Computed values

La₃Y₂LuO₉ (P3m1)
functional: HSE06
formation enthalpy: -3.4 eV per atom

La₂PdAl₆ (P3̄m1)
functional: HSE06
remark: doubtful: it includes the strain energy of another functional's geometry
formation enthalpy: -0.6 eV per atom

GeP (R3m), sheet, 1 layer
functional: PET-MAD-S 1.6 (machine-learned potential)
remark: doubtful: it includes the strain energy of another functional's geometry
formation enthalpy: 0.0 eV per atom

Ag8In2Sn (C2/m)
functional: HSE06
remark: doubtful: it includes the strain energy of another functional's geometry
formation enthalpy: 0.0 eV per atom

ordered In₀.₂Al₀.₄Ga₀.₄P₀.₆As₀.₄ (Cm)
functional: HSE06
formation enthalpy: -0.5 eV per atom

eta-Ti₃N₂
functional: rMS-RPBEl
remark: doubtful: it includes the strain energy of another functional's geometry
formation enthalpy: -1.4 eV per atom

Ti₅Ru₄Ga (P4/mmm)
functional: r2SCAN
formation enthalpy: -0.8 eV per atom

SrCaTi2F12 (R-3m)
functional: r2SCAN
formation enthalpy: -3.9 eV per atom

chalcopyrite CdSiSb₂
functional: PBEsol
formation enthalpy: 0.1 eV per atom

Pb₂SnSSe₂ (Imm2)
functional: PBEsol
formation enthalpy: -0.5 eV per atom

Cs₂CdGeO₄ (I4̄)
functional: LDA
remark: doubtful: it includes the strain energy of another functional's geometry
formation enthalpy: -1.8 eV per atom

CoNi₃Cu₂ (P4mm)
functional: HSE06
remark: doubtful: it includes the strain energy of another functional's geometry
formation enthalpy: 0.0 eV per atom

CaMg2PBi (P3m1)
functional: HSE06
formation enthalpy: -0.8 eV per atom

Rh₃Ru₄Ti (Pmm2)
functional: PET-OMat-S (machine-learned potential)
formation enthalpy: -0.1 eV per atom

Zn3CdSTe3 (R3m)
functional: SCAN
remark: doubtful: it includes the strain energy of another functional's geometry
formation enthalpy: -0.5 eV per atom

Tl₂InWO₃F₃ (R3)
functional: SCAN+rVV10
remark: doubtful: it includes the strain energy of another functional's geometry
formation enthalpy: -2.0 eV per atom

Bi₄TeSeS (P2₁/m)
functional: r2SCAN+rVV10
remark: doubtful: it includes the strain energy of another functional's geometry
formation enthalpy: -0.3 eV per atom

In6P2As3Sb (P2/m)
functional: r2SCAN
formation enthalpy: -0.1 eV per atom

MgAl₂SeS₃ (Cm)
functional: PET-OMat-S+D3(BJ) (machine-learned potential)
formation enthalpy: -1.2 eV per atom

Zr₂AgAl (I4/mmm)
functional: MACE-MPA-0 (machine-learned potential)
formation enthalpy: -0.3 eV per atom

ordered Si₀.₅Ge₀.₂₅Sn₀.₂₅ (Fmm2)
functional: LDA
remark: doubtful: it includes the strain energy of another functional's geometry
formation enthalpy: 0.2 eV per atom

GaAl₅As₄Sb₂ (P2)
functional: r2SCAN+D3(BJ)
remark: doubtful: it includes the strain energy of another functional's geometry
formation enthalpy: -0.4 eV per atom

MoCoNi₂Si₅ (I4̄m2)
functional: r2SCAN
formation enthalpy: -0.3 eV per atom

MgSnO2 (Pmm2)
functional: HSE06
remark: doubtful: it includes the strain energy of another functional's geometry
formation enthalpy: -1.8 eV per atom

SrMgZn₂Ge₂ (P3̄m1)
functional: r2SCAN+SOC
remark: doubtful: it includes the strain energy of another functional's geometry
formation enthalpy: -0.4 eV per atom

V₂CrPd (Ama2)
functional: LDA
remark: doubtful: it includes the strain energy of another functional's geometry
formation enthalpy: 0.0 eV per atom

CoPtCu2 (P4mm)
functional: MACE-MPA-0 (machine-learned potential)
formation enthalpy: 0.0 eV per atom

Ba2NH (P-3m1)
functional: SCAN
remark: doubtful: it includes the strain energy of another functional's geometry
formation enthalpy: -0.7 eV per atom

Ti₃Co (Imm2)
functional: r2SCAN-L
remark: doubtful: it includes the strain energy of another functional's geometry
formation enthalpy: -0.1 eV per atom

Mo₂W₂Cr₉ (R3m)
functional: HSE06
formation enthalpy: 0.9 eV per atom

InAl4PAs4 (Cm)
functional: rMS-RPBEl
remark: doubtful: it includes the strain energy of another functional's geometry
formation enthalpy: -0.5 eV per atom

IrNi₃Se₈ (P3̄m1)
functional: r2SCAN+rVV10
formation enthalpy: -0.3 eV per atom